DFT results

An O atom (bonded to 2 In and 2 Ga; to 3 In and 1 Ga without the defect; 2.51 Å from the defect) at interstitial H (charge -1; as a hydroxyl; nearest metals Ga at 2.4 Å, Ga at 2.7 Å, In at 2.7 Å, Ga at 2.8 Å and In at 3.2 Å) in amorphous In-Ga oxide (In:Ga = 1:5) was studied in r2SCAN meta-GGA (remark: such values missed their lab check; a learned potential made the glass; it may ionize in a larger cell; metals trap two of the electrons, and in HSE06 such forms are almost never as stable as charge +1; the sign means little, as η is near 1), where its quadrupole coupling C_Q of ¹⁷O equals -1.45 MHz and its field-gradient asymmetry η equals 0.95.
An O atom (bonded to 1 In, 1 Ga and 2 Zn; 3.78 Å from the defect) at interstitial H (charge -1; as a hydroxyl; nearest metals Zn at 2.4 Å, Ga at 2.5 Å, Ga at 2.5 Å, Ga at 2.6 Å and Zn at 3.3 Å) in In-Ga-Zn oxide (amorphous, 2:1:3 metal atomic ratio) was studied in HSE06 on r2SCAN geometries (remark: such values missed their lab check; a learned potential made the glass; metals trap two of the electrons, and in HSE06 such forms are almost never as stable as charge +1; includes a lasting rearrangement of the glass; the sign means little, as η is near 1), where its quadrupole coupling C_Q of ¹⁷O equals -2.34 MHz.
An O atom (bonded to 1 In, 1 Ga and 1 Zn; 2.04 Å from the defect) at interstitial H (charge +1; as a hydroxyl; nearest metals Zn at 2.3 Å, Ga at 2.4 Å, In at 2.6 Å, Ga at 3.0 Å and In at 3.0 Å) in In-Ga-Zn oxide (amorphous, 3:2:1 metal atomic ratio) was studied in LAK on r2SCAN geometries (remark: such values missed their lab check; a learned potential made the glass), where its quadrupole coupling C_Q of ¹⁷O equals -4.09 MHz.
Within HSE06 on r2SCAN geometries, an O atom (bonded to 3 In and 1 Ga; 2.78 Å from the defect) at interstitial H (charge -1; as a hydroxyl; nearest metals In at 2.6 Å, In at 2.6 Å, In at 2.6 Å, Ga at 2.8 Å and In at 2.9 Å) in amorphous In-Ga oxide (In:Ga = 2:1) (remark: such values missed their lab check; a learned potential made the glass; it may ionize in a larger cell; metals trap two of the electrons, and in HSE06 such forms are almost never as stable as charge +1) is found to have a quadrupole coupling C_Q of ¹⁷O of 1.58 MHz.
An O atom (bonded to 2 Ga and 2 Zn; 2.88 Å from the defect) at interstitial H (charge -1; as a hydroxyl; nearest metals Ga at 2.2 Å, Ga at 2.2 Å, Zn at 2.4 Å, Ga at 2.9 Å and Ga at 3.1 Å) in a-GaZnO (Ga:Zn = 2:1) was studied in r2SCAN meta-GGA (remark: such values missed their lab check; a learned potential made the glass; metals trap two of the electrons), where its quadrupole coupling C_Q of ¹⁷O equals 2.50 MHz and its field-gradient asymmetry η equals 0.78.
An O atom (bonded to 3 Ga; 1.81 Å from the defect) at an O vacancy (charge 0; the missing O was bonded to 3 Ga; nearest metals Ga at 1.5 Å, Ga at 1.5 Å, Ga at 2.0 Å, Ga at 3.2 Å and Zn at 3.3 Å) in a-GaZnO (Ga:Zn = 5:1) was studied in r2SCAN meta-GGA (remark: such values missed their lab check; a learned potential made the glass), where its quadrupole coupling C_Q of ¹⁷O equals -5.51 MHz and its field-gradient asymmetry η equals 0.83.
An O atom (bonded to 1 Ga and 2 Zn; 3.53 Å from the defect) at interstitial H (charge -1; as H on metal; nearest metals Zn at 1.6 Å, Zn at 1.8 Å, Ga at 3.1 Å, Ga at 3.2 Å and Zn at 3.3 Å) in a-GaZnO (Ga:Zn = 1:1) was studied in LAK on r2SCAN geometries (remark: such values missed their lab check; a learned potential made the glass; usually not the lowest form at this charge), where its quadrupole coupling C_Q of ¹⁷O equals 4.48 MHz.